{"compound": "Co4Al3Si", "space_group": "P4/mmm", "system": "2.5 GPa", "method": "DFT-r2SCAN", "average DOS within approximately ±0.2 eV of the Fermi level [states/eV per atom]": 0.301, "spin polarization P close to the Fermi level [%]": 57.22, "maximum local spin moment [μ_B]": 0.717, "orbital magnetic moment of the most magnetic element [μ_B]": 0.007}
{"compound": "ZrTiMoO6", "space_group": "Cm", "system": "at the lattice parameters of HfZrMoO6", "method": "DFT-r2SCAN", "magnetic moment per atom [μ_B/atom]": 0.22}